{"compound": "cleavage of fluorine from surface-bound SiFI, with SiI and F both staying adsorbed, on CoSi2(111) terminated by silicon", "method": "harmonic transition-state theory on rev-vdW-DF2", "remark": "this method missed its lab check on barriers", "decadic logarithm of the forward rate coefficient in s⁻¹ at 200 °C": 3.9, "decadic logarithm of the forward rate coefficient in s⁻¹ at 300 °C": 5.4, "decadic logarithm of the forward rate coefficient in s⁻¹ at 400 °C": 6.5, "log10(k_rev/s⁻¹) at 300 °C, per site at unit coverages": 6.6}
{"compound": "surface reaction RuO2_ads → RuO_ads + O_ads on Ru(0001) with 3.9 × 10¹⁴ cm⁻² of preadsorbed O", "system": "supercell area of 1.02 nm²", "method": "harmonic transition-state theory on optB88-vdW//rev-vdW-DF2", "remark": "the same calculation in rev-vdW-DF2 missed its lab check on clean surfaces' barriers; the layer rearranges into a higher form than its reference, and a lower one may exist", "decadic logarithm of the forward rate coefficient in s⁻¹ at 200 °C": 7.5, "decadic logarithm of the forward rate coefficient in s⁻¹ at 300 °C": 8.4, "decadic logarithm of the forward rate coefficient in s⁻¹ at 400 °C": 9.0, "log10(k_rev/s⁻¹) at 300 °C, per site at unit coverages": 10.0}
{"compound": "reaction C6H6* → cyclo[CCHCHCHCHCH]* + H* on Al-terminated Al3Ti(110)", "method": "harmonic transition-state theory on r2SCAN+rVV10//rev-vdW-DF2", "remark": "the same calculation in rev-vdW-DF2 missed its lab check on barriers", "decadic logarithm of the forward rate coefficient in s⁻¹ at 200 °C": -1.1, "decadic logarithm of the forward rate coefficient in s⁻¹ at 300 °C": 1.3, "decadic logarithm of the forward rate coefficient in s⁻¹ at 400 °C": 2.9, "log10(k_rev/s⁻¹) at 300 °C, per site at unit coverages": 4.7, "log10 of the probability of reaction per surface impingement from the gas at 300 °C": -9.7}
{"compound": "the reaction CH3CH2OH* → CH2CH2OH* + H* on Ir(111) precovered with 11.6 F per nm²", "system": "1.03 nm² cell", "method": "harmonic transition-state theory on optB88-vdW//rev-vdW-DF2", "remark": "the same calculation in rev-vdW-DF2 missed its lab check on clean surfaces' barriers", "decadic logarithm of the forward rate coefficient in s⁻¹ at 200 °C": 6.9, "decadic logarithm of the forward rate coefficient in s⁻¹ at 300 °C": 7.9, "decadic logarithm of the forward rate coefficient in s⁻¹ at 400 °C": 8.6, "log10(k_rev/s⁻¹) at 300 °C, per site at unit coverages": 7.4}
{"compound": "reaction AlH3(N(CH3)3)* → AlH3* + N(CH3)3* on Al-terminated θ-CuAl2(001) precovered with 21.9 Cu per nm²", "system": "supercell area of 1.46 nm²", "method": "harmonic transition-state theory on optB88-vdW//rev-vdW-DF2", "remark": "the same calculation in rev-vdW-DF2 missed its lab check on clean surfaces' barriers; the surface itself rearranges; the layer rearranges into a lower form than its reference; an adsorbed state may be short-lived; it may split as it lands; the layer has a lower arrangement that the search missed; the barrier may be far too high, as the path may not begin at the reactant's lowest pose; counts from the reactant's rearranged layer; the top may be too high, as its layer is in a higher form than the reactant's; the layer is metastable; may be too fast, as any rise to the separated fragments isn't counted", "decadic logarithm of the forward rate coefficient in s⁻¹ at 200 °C": -0.8, "decadic logarithm of the forward rate coefficient in s⁻¹ at 300 °C": 1.8, "decadic logarithm of the forward rate coefficient in s⁻¹ at 400 °C": 3.7}
{"compound": "Mo(C2H4)Cl4(a) → MoCl4(a) + C2H4(a) on the molybdenum (110) surface", "method": "harmonic transition-state theory on r2SCAN+rVV10//rev-vdW-DF2", "remark": "the same calculation in rev-vdW-DF2 missed its lab check on barriers; no saddle was found on the path", "decadic logarithm of the forward rate coefficient in s⁻¹ at 200 °C": 7.2, "decadic logarithm of the forward rate coefficient in s⁻¹ at 300 °C": 8.9, "decadic logarithm of the forward rate coefficient in s⁻¹ at 400 °C": 10.1, "log10(k_rev/s⁻¹) at 300 °C, per site at unit coverages": -1.5}
{"compound": "cleavage of hydrogen from surface-bound CH3CHCH2, with CH3CHCH and H both staying adsorbed, on Mo3Si(110) terminated by silicon", "method": "harmonic transition-state theory on optB88-vdW//rev-vdW-DF2", "remark": "the same calculation in rev-vdW-DF2 missed its lab check on barriers", "decadic logarithm of the forward rate coefficient in s⁻¹ at 200 °C": 6.3, "decadic logarithm of the forward rate coefficient in s⁻¹ at 300 °C": 7.4, "decadic logarithm of the forward rate coefficient in s⁻¹ at 400 °C": 8.2, "log10(k_rev/s⁻¹) at 300 °C, per site at unit coverages": 7.8, "log10 of the probability of reaction per surface impingement from the gas at 300 °C": -4.2}
{"compound": "the reaction AlCpI2* → AlI2* + (Cp)* on Al/Co-terminated CoAl(110)", "method": "harmonic transition-state theory on optB88-vdW//rev-vdW-DF2", "remark": "the same calculation in rev-vdW-DF2 missed its lab check on barriers; a bond is so stretched that an adsorbate may be little more than its pieces; close to its periodic image, so may depend on the cell's size; the barrier may be far too high, as the path may not begin at the reactant's lowest pose; only an estimate, as no saddle converged", "decadic logarithm of the forward rate coefficient in s⁻¹ at 200 °C": 5.7, "decadic logarithm of the forward rate coefficient in s⁻¹ at 300 °C": 7.0, "decadic logarithm of the forward rate coefficient in s⁻¹ at 400 °C": 8.0}
{"compound": "Hacac* → acac* + H* on the Rh(111) surface", "system": "Hacac: acetylacetone (enol), acac: acetylacetonate", "method": "harmonic transition-state theory on optB88-vdW//rev-vdW-DF2", "remark": "the same calculation in rev-vdW-DF2 missed its lab check on barriers", "decadic logarithm of the forward rate coefficient in s⁻¹ at 200 °C": 6.0, "decadic logarithm of the forward rate coefficient in s⁻¹ at 300 °C": 7.3, "decadic logarithm of the forward rate coefficient in s⁻¹ at 400 °C": 8.1, "log10(k_rev/s⁻¹) at 300 °C, per site at unit coverages": 4.9, "log10 of the probability of reaction per surface impingement from the gas at 300 °C": 0.0}
{"compound": "AlF3* → AlF2* + F* on W(110)", "method": "harmonic transition-state theory on rev-vdW-DF2", "remark": "this method missed its lab check on barriers", "decadic logarithm of the forward rate coefficient in s⁻¹ at 200 °C": 6.5, "decadic logarithm of the forward rate coefficient in s⁻¹ at 300 °C": 7.6, "decadic logarithm of the forward rate coefficient in s⁻¹ at 400 °C": 8.4, "log10(k_rev/s⁻¹) at 300 °C, per site at unit coverages": 11.0, "log10 of the probability of reaction per surface impingement from the gas at 300 °C": 0.0}
{"compound": "reaction CN* → C* + N* on Si/Ti-terminated C54-TiSi2(131) (axes a < b < c)", "method": "harmonic transition-state theory on r2SCAN+rVV10//rev-vdW-DF2", "remark": "the same calculation in rev-vdW-DF2 missed its lab check on barriers", "decadic logarithm of the forward rate coefficient in s⁻¹ at 200 °C": -1.6, "decadic logarithm of the forward rate coefficient in s⁻¹ at 300 °C": 1.0, "decadic logarithm of the forward rate coefficient in s⁻¹ at 400 °C": 2.8}
{"compound": "SiHN(CH3)2(a) → N(CH3)2(a) + SiH(a) at the Si-terminated TaSi2(10-12) surface", "method": "harmonic transition-state theory on optB88-vdW//rev-vdW-DF2", "remark": "the same calculation in rev-vdW-DF2 missed its lab check on barriers", "decadic logarithm of the forward rate coefficient in s⁻¹ at 200 °C": 10.3, "decadic logarithm of the forward rate coefficient in s⁻¹ at 300 °C": 10.8, "decadic logarithm of the forward rate coefficient in s⁻¹ at 400 °C": 11.2, "log10(k_rev/s⁻¹) at 300 °C, per site at unit coverages": 8.2}
{"compound": "reaction Al(iPr-amd)Cl2* → Al(iPr-amd)Cl* + Cl* on Al/Ni-terminated NiAl(110)", "system": "iPr-amd: N,N'-diisopropylacetamidinate", "method": "harmonic transition-state theory on RPBE//rev-vdW-DF2", "remark": "the reactant is unbound in this method, so this means little", "decadic logarithm of the forward rate coefficient in s⁻¹ at 200 °C": 12.0, "decadic logarithm of the forward rate coefficient in s⁻¹ at 300 °C": 12.2, "decadic logarithm of the forward rate coefficient in s⁻¹ at 400 °C": 12.3}
{"compound": "CHCHCCHO* → CHCHCCH* + O* on Cu(111)", "method": "harmonic transition-state theory on RPBE//rev-vdW-DF2", "decadic logarithm of the forward rate coefficient in s⁻¹ at 200 °C": -8.8, "decadic logarithm of the forward rate coefficient in s⁻¹ at 300 °C": -5.0, "decadic logarithm of the forward rate coefficient in s⁻¹ at 400 °C": -2.3, "log10(k_rev/s⁻¹) at 300 °C, per site at unit coverages": 4.4}
{"compound": "Al(CH3CH(CH2)CH3)Cl2* → AlCl2* + CH3CH(CH2)CH3* over the Al/Ir-terminated IrAl (110) surface", "method": "harmonic transition-state theory on rev-vdW-DF2", "remark": "this method missed its lab check on barriers; an earlier saddle may be higher", "decadic logarithm of the forward rate coefficient in s⁻¹ at 200 °C": 11.8, "decadic logarithm of the forward rate coefficient in s⁻¹ at 300 °C": 11.9, "decadic logarithm of the forward rate coefficient in s⁻¹ at 400 °C": 12.0, "log10(k_rev/s⁻¹) at 300 °C, per site at unit coverages": 9.6, "log10 of the probability of reaction per surface impingement from the gas at 300 °C": 0.0}
{"compound": "reaction Ti(cyclo[CCHCHCHCH])* → Ti* + cyclo[CCHCHCHCH]* on Si-terminated TiSi(210) (axes b < c < a)", "method": "harmonic transition-state theory on optB88-vdW//rev-vdW-DF2", "remark": "the same calculation in rev-vdW-DF2 missed its lab check on barriers", "decadic logarithm of the forward rate coefficient in s⁻¹ at 200 °C": -4.6, "decadic logarithm of the forward rate coefficient in s⁻¹ at 300 °C": -1.6, "decadic logarithm of the forward rate coefficient in s⁻¹ at 400 °C": 0.5, "log10(k_rev/s⁻¹) at 300 °C, per site at unit coverages": 9.3}
{"compound": "surface reaction SiH3N(CH3)2* → SiH2N(CH3)2* + H* on the Ni-terminated δ-Ni2Si(100) surface (axes b < a < c)", "method": "harmonic transition-state theory on rev-vdW-DF2", "remark": "this method missed its lab check on barriers; it probably has a faster way to split", "decadic logarithm of the forward rate coefficient in s⁻¹ at 200 °C": 12.8, "decadic logarithm of the forward rate coefficient in s⁻¹ at 300 °C": 13.0, "decadic logarithm of the forward rate coefficient in s⁻¹ at 400 °C": 13.1, "log10(k_rev/s⁻¹) at 300 °C, per site at unit coverages": 7.8, "log10 of the probability of reaction per surface impingement from the gas at 300 °C": 0.0}
{"compound": "the reaction CHCHCHCC* → CHCHCH* + C2* on Al-terminated RuAl(100)", "method": "harmonic transition-state theory on r2SCAN+rVV10//rev-vdW-DF2", "remark": "the same calculation in rev-vdW-DF2 missed its lab check on barriers; the barrier may be too low, as DFT didn't follow the whole path", "decadic logarithm of the forward rate coefficient in s⁻¹ at 200 °C": 2.3, "decadic logarithm of the forward rate coefficient in s⁻¹ at 300 °C": 4.3, "decadic logarithm of the forward rate coefficient in s⁻¹ at 400 °C": 5.7, "log10(k_rev/s⁻¹) at 300 °C, per site at unit coverages": 4.4}
{"compound": "dissociation of adsorbed SiFI3 into adsorbed SiFI2 and an adsorbed I atom on Si-terminated MnP-type RhSi(011) (axes b < a < c)", "method": "harmonic transition-state theory on optB88-vdW//rev-vdW-DF2", "remark": "the same calculation in rev-vdW-DF2 missed its lab check on barriers; no saddle, as the path falls straight to the products", "decadic logarithm of the forward rate coefficient in s⁻¹ at 200 °C": 13.0, "decadic logarithm of the forward rate coefficient in s⁻¹ at 300 °C": 13.1, "decadic logarithm of the forward rate coefficient in s⁻¹ at 400 °C": 13.0, "log10(k_rev/s⁻¹) at 300 °C, per site at unit coverages": -0.7, "log10 of the probability of reaction per surface impingement from the gas at 300 °C": 0.0}
{"compound": "decomposition of chemisorbed or physisorbed CO2 to surface-bound CO and O on Al/Sc-terminated Al3Sc(111)", "method": "harmonic transition-state theory on RPBE//rev-vdW-DF2", "decadic logarithm of the forward rate coefficient in s⁻¹ at 200 °C": 13.0, "decadic logarithm of the forward rate coefficient in s⁻¹ at 300 °C": 13.1, "decadic logarithm of the forward rate coefficient in s⁻¹ at 400 °C": 13.1, "log10(k_rev/s⁻¹) at 300 °C, per site at unit coverages": -3.1, "log10 of the probability of reaction per surface impingement from the gas at 300 °C": -2.2}
{"compound": "the reaction Al(N(CH3)2)* → Al* + N(CH3)2* on Al-terminated Al3Ta(110)", "method": "harmonic transition-state theory on rev-vdW-DF2", "remark": "this method missed its lab check on barriers", "decadic logarithm of the forward rate coefficient in s⁻¹ at 200 °C": 10.2, "decadic logarithm of the forward rate coefficient in s⁻¹ at 300 °C": 10.8, "decadic logarithm of the forward rate coefficient in s⁻¹ at 400 °C": 11.3, "log10(k_rev/s⁻¹) at 300 °C, per site at unit coverages": 7.2}
{"compound": "decomposition of chemisorbed or physisorbed RhHCl2 to surface-bound RhCl2 and H on Al/Rh-terminated RhAl(110)", "method": "harmonic transition-state theory on r2SCAN+rVV10//rev-vdW-DF2", "remark": "the same calculation in rev-vdW-DF2 missed its lab check on barriers", "decadic logarithm of the forward rate coefficient in s⁻¹ at 200 °C": 10.7, "decadic logarithm of the forward rate coefficient in s⁻¹ at 300 °C": 11.1, "decadic logarithm of the forward rate coefficient in s⁻¹ at 400 °C": 11.4, "log10(k_rev/s⁻¹) at 300 °C, per site at unit coverages": 8.4}
{"compound": "SiBr4_ads → SiBr3_ads + Br_ads on silicon-terminated tetragonal MoSi2(112)", "method": "harmonic transition-state theory on rev-vdW-DF2", "remark": "this method missed its lab check on barriers", "decadic logarithm of the forward rate coefficient in s⁻¹ at 200 °C": 9.7, "decadic logarithm of the forward rate coefficient in s⁻¹ at 300 °C": 10.3, "decadic logarithm of the forward rate coefficient in s⁻¹ at 400 °C": 10.8, "log10(k_rev/s⁻¹) at 300 °C, per site at unit coverages": -4.2, "log10 of the probability of reaction per surface impingement from the gas at 300 °C": -2.0}
{"compound": "the reaction IrCl* → Ir* + Cl* on Si-terminated IrSi(011) (axes b < a < c)", "method": "harmonic transition-state theory on optB88-vdW//rev-vdW-DF2", "remark": "the same calculation in rev-vdW-DF2 missed its lab check on barriers", "decadic logarithm of the forward rate coefficient in s⁻¹ at 200 °C": 8.6, "decadic logarithm of the forward rate coefficient in s⁻¹ at 300 °C": 9.3, "decadic logarithm of the forward rate coefficient in s⁻¹ at 400 °C": 9.7, "log10(k_rev/s⁻¹) at 300 °C, per site at unit coverages": 9.9}
{"compound": "the reaction cyclo[CH(SiI3)CHCHCHCH]* → cyclo[CH(SiI2)CHCHCHCH]* + I* on Si-terminated NbSi2(10-12)", "method": "harmonic transition-state theory on rev-vdW-DF2", "remark": "this method missed its lab check on barriers; the surface itself rearranges; the barrier may be too low, as DFT didn't follow the whole path", "decadic logarithm of the forward rate coefficient in s⁻¹ at 200 °C": 7.2, "decadic logarithm of the forward rate coefficient in s⁻¹ at 300 °C": 8.2, "decadic logarithm of the forward rate coefficient in s⁻¹ at 400 °C": 9.0, "log10 of the probability of reaction per surface impingement from the gas at 300 °C": 0.0}
{"compound": "surface reaction Ta(NH)F4(ads) → Ta(HF)NF3(ads) on N-terminated ε-TaN(10-11)", "method": "harmonic transition-state theory on RPBE//rev-vdW-DF2", "decadic logarithm of the forward rate coefficient in s⁻¹ at 200 °C": -0.5, "decadic logarithm of the forward rate coefficient in s⁻¹ at 300 °C": 2.0, "decadic logarithm of the forward rate coefficient in s⁻¹ at 400 °C": 3.8, "log₁₀ of the backward rate constant kb (s⁻¹) at 300 °C": 7.6}
{"compound": "decomposition of chemisorbed or physisorbed CH2N to surface-bound CH2 and N on Ni/Si-terminated NiSi(111)", "method": "harmonic transition-state theory on RPBE//rev-vdW-DF2", "decadic logarithm of the forward rate coefficient in s⁻¹ at 200 °C": -2.6, "decadic logarithm of the forward rate coefficient in s⁻¹ at 300 °C": 0.3, "decadic logarithm of the forward rate coefficient in s⁻¹ at 400 °C": 2.3, "log10(k_rev/s⁻¹) at 300 °C, per site at unit coverages": -0.4}
{"compound": "decomposition of chemisorbed or physisorbed SiH2Cl2 to surface-bound SiH2Cl and Cl on Si/Ti-terminated Ti5Si3(0001)", "method": "harmonic transition-state theory on rev-vdW-DF2", "remark": "this method missed its lab check on barriers; the program warned about an electronic state; the barrier may be too low, as DFT didn't follow the whole path; it probably has a faster way to split", "decadic logarithm of the forward rate coefficient in s⁻¹ at 200 °C": 12.3, "decadic logarithm of the forward rate coefficient in s⁻¹ at 300 °C": 12.4, "decadic logarithm of the forward rate coefficient in s⁻¹ at 400 °C": 12.5, "log10(k_rev/s⁻¹) at 300 °C, per site at unit coverages": -2.4, "log10 of the probability of reaction per surface impingement from the gas at 300 °C": 0.0}
{"compound": "surface reaction CH4(a) → CH3(a) + H(a) on the Si termination of HfSi(210) (unit cell axes b < c < a)", "method": "harmonic transition-state theory on rev-vdW-DF2", "remark": "this method missed its lab check on barriers", "decadic logarithm of the forward rate coefficient in s⁻¹ at 200 °C": 2.1, "decadic logarithm of the forward rate coefficient in s⁻¹ at 300 °C": 3.9, "decadic logarithm of the forward rate coefficient in s⁻¹ at 400 °C": 5.1, "log10(k_rev/s⁻¹) at 300 °C, per site at unit coverages": 9.2, "log10 of the probability of reaction per surface impingement from the gas at 300 °C": -8.0}